{"formula": "BaMgPb", "sg": "Pnma", "xc": "PET-OMAD-S (machine-learned potential)", "Debye temperature from elastic wave velocities [K]": 184.9}
{"formula": "tetragonal WMoRuRh", "sg": "P4mm, No. 99", "case": "1 + 1 superlattice", "xc": "DFT-LDA", "remark": "doubtful: it includes the strain energy of another functional's geometry", "ΔEf [eV/atom]": -0.07}
{"formula": "orthorhombic CaLaCu2Ge4", "sg": "Amm2, No. 38", "xc": "WC", "remark": "doubtful: it includes the strain energy of another functional's geometry", "ΔEf [eV/atom]": -0.53}
{"formula": "cubic UNi4Sn", "sg": "F-43m, No. 216", "xc": "OFR2", "V/N [Å3/atom]": 13.9}
{"formula": "tetragonal B2AsP", "sg": "P-4m2, No. 115", "case": "2 + 2 superlattice", "xc": "mBJ", "computed Eg [eV]": 1.65}
{"formula": "Ti2TaNb", "sg": "P21/m", "case": "2 + 2 superlattice", "xc": "GGA-PBEsol", "incompressibility [GPa]": 149}
{"formula": "orthorhombic ordered CsCuS0.5Se0.5", "sg": "Amm2, No. 38", "xc": "r2SCAN meta-GGA", "remark": "doubtful", "harmonic mean of the directional hole effective masses [mₑ]": 0.604}
{"formula": "tetragonal Zr2FeZn", "sg": "P4/mmm, No. 123", "xc": "GGA-PBEsol", "ΔEf [eV/atom]": -0.25}
{"formula": "tetragonal FeRhPt", "sg": "I4mm, No. 107", "xc": "PBEsol+SOC", "remark": "not the ground state", "magnetic moment [Bohr magnetons per atom]": 0.97}
{"formula": "rhombohedral ordered Mg2Zn1.5Cd1.5Co", "sg": "R-3m, No. 166", "case": "2 + 2 superlattice", "xc": "PBEsol+DMFT", "largest long-lived d-shell local moment in the paramagnetic state [μB]": 0.540, "maximum short-time (τ = 0) d-shell moment [μB]": 1.405, "mass enhancement m*/m": 1.498}
{"formula": "monoclinic Ca2LaScCu2Se6", "sg": "Pm, No. 6", "case": "1 + 1 superlattice", "xc": "HSE06 hybrid DFT", "ΔEf [eV/atom]": -1.67}
{"formula": "monoclinic ordered Mg0.75Zn0.25Se0.5S0.5", "sg": "Pm, No. 6", "case": "2 + 2 superlattice", "xc": "HSE06 hybrid DFT", "computed Eg [eV]": 3.35}
{"formula": "tetragonal Au2NiGa", "sg": "I4/mmm, No. 139", "xc": "SevenNet-l3i5 (machine-learned potential)", "remark": "doubtful: it relaxed to a cell whose proportions differ from the given one's by over 8%", "V/N [Å3/atom]": 15.8}
{"formula": "trigonal BaAt2", "sg": "P-3m1, No. 164", "xc": "HSE06+D3", "density [g/cm³]": 5.495, "mean nearest-neighbour (NN) spacing [angstrom]": 3.536, "lattice constant a [angstrom]": 5.177, "cell parameter along the c axis [angstrom]": 7.256, "Ba–neighbour distance averaged over the 6 closest atoms [angstrom]": 3.536}
{"formula": "orthorhombic TiCoRhSi", "sg": "Cmme, No. 67", "case": "1 + 1 superlattice", "xc": "PET-OMat-S (machine-learned potential)", "V/N [Å3/atom]": 12.9}
{"formula": "Sc4Ag2MgCu", "sg": "Amm2", "case": "1 + 1 superlattice", "xc": "AM05", "average DOS within approximately ±0.4 eV of the Fermi level [states/eV per atom]": 0.991}